{"compound": "clean Si(100)-p(2×2) surface with asymmetric dimers", "system": "C atom (in C4H10Al; bonded to 3 H and C; one of 2 alike) of reacted AlEt3 (split into C4H10Al (on Si) and C2H5 (on Si)), areal coverage of 0.85 per square nanometer", "method": "r2SCAN ΔSCF on r2SCAN+rVV10 geometries", "remark": "its lab check passed, but had no case like this; other products may be lower", "core-level C 1s binding energy (from the vacuum level of the adsorbate-free surface, calibrated to one measured line) [eV]": 289.42}
{"compound": "low-density non-crystalline InGaZnO4 (mass density 5.24 g/cm³)", "system": "O atom (bonded to 2 In and 1 Ga; 3.88 Å from the defect) at interstitial H (charge -1; as H on metal; nearest metals In at 1.8 Å, In at 1.9 Å, Zn at 2.8 Å, Zn at 3.0 Å and Zn at 3.3 Å)", "method": "r2SCAN", "remark": "not checked against measurements; a learned potential made the glass; usually not the lowest form at this charge; includes a lasting rearrangement of the glass; without the cell's charged background, about 0.2 eV higher per unit of positive charge; with the core hole its sign may differ", "initial-state O 1s binding-energy shift (relative to its element's mean in the defect-free film) [eV]": -0.43, "initial-state O 1s binding-energy shift (relative to the same atom without the defect) [eV]": 0.30}
{"compound": "addition reaction MoO2Cl2 + NH3 → Mo(NH2O)(OH)Cl2 in the gas phase", "method": "PW6B95-D3(BJ)//ωB97X-D3(BJ)", "remark": "not checked against measurements", "reaction enthalpy at 298 K [kJ/mol]": 182.8}
{"compound": "hydroxylated m-HfO2(-111) slab with 2.3 singly coordinated and 2.3 bridge-bonded OH groups per nm² of surface", "system": "C atom (bonded to 2 H and 2 C) of intact adsorbed Si(nPr)(OMe)3, areal coverage of 0.76 per square nanometer", "method": "r2SCAN ΔSCF on r2SCAN+rVV10 geometries", "remark": "not checked against measurements", "core-level C 1s binding-energy shift (relative to C bonded to 2 H and 2 C in gaseous Si(nPr)(OMe)3) [eV]": -1.24, "initial-state part of the C 1s shift (relative to C bonded to 2 H and 2 C in gaseous Si(nPr)(OMe)3) [eV]": -0.11, "final-state (screening) part of the C 1s shift (relative to C bonded to 2 H and 2 C in gaseous Si(nPr)(OMe)3) [eV]": -1.13}
{"compound": "substrate-free ZrO2 film with a thickness of 6 cation layers, cut parallel to the (100) plane of the polar Pca21 crystal", "system": "polar axis c, 1×2 cell, bare, doped with 2 N for O and 1 O vacancy per 51 Å² cell, dopants in the second cation layer", "method": "r2SCAN on r2SCAN+rVV10 geometries", "remark": "not checked against measurements; the doped film is only metastable", "solution energy (taking up NH3 and giving off H2O) [eV per N]": 3.069, "change on doping in the vacuum-level step (face near the dopants minus far face) [eV]": 0.18}
{"compound": "dissociation of adsorbed CNH into adsorbed CN and an adsorbed H atom on Si-terminated MnP-type RhSi(011) (axes b < a < c)", "method": "r2SCAN+rVV10//rev-vdW-DF2", "remark": "not checked against measurements", "reaction energy (each species adsorbed separately) [eV]": -0.15}
{"compound": "CH3F on Rh(111)", "method": "RPBE//rev-vdW-DF2", "remark": "the same calculation in rev-vdW-DF2 missed its lab check", "adsorption energy (negative if bound) [eV]": 0.14, "formation energy (against CH4(g), HF(g) and H2(g)) [eV]": 1.34}
{"compound": "copper (111) surface with adsorbed CH", "system": "A = 0.9 nm²", "method": "r2SCAN+rVV10//rev-vdW-DF2", "remark": "the surface itself rearranges; at best metastable in rev-vdW-DF2", "mean formation energy per adsorbate (8.9 per nm², against CH4(g) and H2(g)) [eV]": 2.55}
{"compound": "Σ19 (331)[1-10] symmetric tilt grain boundary in bcc Ta", "method": "LAK + Landauer transport", "remark": "the same calculation in r2SCAN missed its lab check; may depend on the cell's size", "specific resistance [fΩ m²]": 0.905, "mean electron reflection probability [%]": 59.6, "Landauer conductance per area [×10¹⁵ S/m²]": 0.6586}
{"compound": "gas-phase dissociation SnH2(PMe3) → SnH2 + PMe3", "method": "r2SCAN-D4//ωB97X-D3(BJ)", "remark": "not checked against measurements", "bond dissociation energy at 0 K [eV]": 1.33}
{"compound": "pristine (100) surface of TiN", "system": "reaction [C6H6N]* + Mo(C6H6)2 → [C6H6N]Mo(C6H6)* + C6H6 at a full inhibitor layer of aniline (bound by aniline → C6H6N* + ½ H2; 4.5 per nm²), less one molecule per cell,, supercell area of 1.78 nm²", "method": "r2SCAN+rVV10", "remark": "not checked against measurements; a structure isn't fully relaxed; an unconfirmed saddle; other bonds change too", "transition-state energy (relative to the separated reactants) [eV]": 1.21}
{"compound": "alpha-quartz silicon(IV) oxide", "system": "arsenic on the silicon site (As_Si), total magnetization (μB): 1 for q = 0, 0 for q = -1", "method": "HISS", "remark": "one charge is never the lowest (negative U); such barriers missed their lab check, and real ones can be far lower", "classical capture barrier from the configuration-coordinate curves (electron capture at charge 0) [eV]": 0.43, "Marcus capture barrier (electron capture at charge 0) [eV]": 0.57, "Marcus capture barrier (hole capture at charge -1) [eV]": 1.40}
{"compound": "single Pd atom on free-standing graphene with a C monovacancy", "system": "relaxed adsorption geometry", "method": "r2SCAN+rVV10", "remark": "this method missed its lab check", "distance from the sheet's mid-plane [Å]": 1.32}
{"compound": "interstitial O2 molecule in 2:1:2 amorphous In-Ga-Zn oxide (ratio In:Ga:Zn)", "system": "void-edge site that at charge 0 holds end-on triplet O2, distal O not bonded to a metal, proximal O 2.44 Å from Zn, E_F at the conduction band bottom, measured against gas-phase O2", "method": "HISS", "remark": "a learned potential made the glass; not checked against measurements, and a related check on crystals missed; without dispersion; one site in one model", "formation energy (charge 0) [eV]": 1.09}
{"compound": "solid Al(C3H9As)Cl3 (C3H9As has SMILES C[As](C)C)", "system": "molecular crystal, P21/m symmetry, primitive-cell Z = 2, hypothetical structure with the Ga analogue as template", "method": "r2SCAN-D4//rev-vdW-DF2", "remark": "the same calculation in rev-vdW-DF2 missed its lab check on differences between like compounds; melting and decomposition are ignored; this method overstates metal-organics' vapor pressures, on average over tenfold", "log10 of the vapor pressure in Pa (25 °C)": -0.3, "log10 of the vapor pressure in Pa (50 °C)": 1.0, "log10 of the vapor pressure in Pa (100 °C)": 3.0, "log10 of the vapor pressure in Pa (150 °C)": 4.5, "sublimation temperature at a vapor pressure of 1 Torr [K]": 350}
{"compound": "amorphous phase of Al2O3", "system": "one He atom, site of lowest insertion energy in one supercell, nearest atom of the unperturbed glass 2.54 Å from its center, tightest contact He–O 2.58 Å", "method": "PBE0-D3(BJ) on r2SCAN+rVV10 geometries", "remark": "not checked against measurements; a learned potential made the glass", "solution energy (from the free gas, negative if bound) [eV]": 0.12}
{"compound": "bond scission of adsorbed CHCCCH that gives CHCCC* and H* on ruthenium (10-15)", "method": "RPBE//rev-vdW-DF2", "remark": "not checked against measurements", "reaction energy (each species adsorbed separately) [eV]": 0.04}
{"compound": "Rh(C2H4)Cp adsorbed on Al/Rh-terminated RhAl(110)", "method": "r2SCAN+rVV10//rev-vdW-DF2", "remark": "the same calculation in rev-vdW-DF2 missed its lab check", "formation energy (against Rh(s), CH4(g) and H2(g)) [eV]": 7.49}
{"compound": "normal-density amorphous SiO2 prepared by bond switching with a single In interstitial", "system": "charge state +1, averaged over the lowest-energy site in each cell", "method": "r2SCAN", "remark": "this method missed its lab check; the glass is a bond-switching model", "distance from In to its nearest atom [Å]": 2.79}
{"compound": "2H-tungsten(IV) sulfide", "system": "nickel on the tungsten site (Ni_W)", "method": "HSE06", "remark": "this method missed its lab check", "highest stable charge [e]": 0.00}
{"compound": "pristine W(110)", "system": "reaction MoCl5 → MoCl4* + Cl* at a full inhibitor layer of C6H6 (bound by C6H6 → C6H5* + ½ H2; 2.7 per nm²), less one molecule per cell,, supercell area of 1.48 nm²", "method": "rev-vdW-DF2//r2SCAN+rVV10", "remark": "not checked against measurements; from a constrained structure, not a true saddle", "transition-state energy (relative to the separated reactants) [eV]": -5.15, "shift of the transition-state energy by the inhibitor (inhibited less uninhibited surface, each at its best site) [eV]": 0.99}
{"compound": "amorphous Ta2O5 with 4.7 OH per 100 Å² of surface", "system": "H2O adsorbed on a full inhibitor layer of butanethiol (bound by BuSH + OH* → C4H9S* + H2O; 3.1 per nm²), supercell area of 1.27 nm²", "method": "transition-state theory on rev-vdW-DF2//r2SCAN+rVV10", "remark": "r2SCAN+rVV10 missed its lab check on layers' densities and losses; one patch of a glass that a learned potential made; the slab has a lower form", "Arrhenius activation energy of molecular desorption (250 °C) [eV]": 0.69, "log10 of the rate constant of molecular desorption in s⁻¹ (150 °C)": 8.5, "log10 of the rate constant of molecular desorption in s⁻¹ (250 °C)": 10.1, "log10 of the rate constant of molecular desorption in s⁻¹ (350 °C)": 11.1, "log10 of the rate constant of molecular desorption in s⁻¹ (450 °C)": 11.9}
{"compound": "β-Si3N4", "space_group": "P63/m", "system": "Re on Si's site, net spin 0 μB at charge -1 and 1 μB at charge -2, in a metastable form at charge -2", "method": "r2SCAN", "remark": "one charge is never the lowest (negative U); such values missed their lab check", "relaxation energy (charge -1, from the geometry of charge -2) [eV]": 0.99, "Huang Rhys factor (charge -1, from the geometry of charge -2)": 36, "effective phonon energy (charge -1, along the -1/-2 configuration coordinate) [meV]": 23, "relaxation energy (charge -2, from the geometry of charge -1) [eV]": 0.75, "Huang Rhys factor (charge -2, from the geometry of charge -1)": 27, "effective phonon energy (charge -2, along the -1/-2 configuration coordinate) [meV]": 21}
{"compound": "ScPdGe", "space_group": "P-62m, hexagonal", "system": "structure optimized with r2SCAN", "method": "r2SCAN + spin-orbit coupling + Boltzmann transport with a constant mean free path", "remark": "the same calculation in r2SCAN missed its lab check", "apparent carrier density from the size of the mean Hall coefficient at 295 K [×10²² cm⁻³]": 12.6, "Hall mobility at 295 K per nm of mean free path [cm²/(V s)]": 0.335}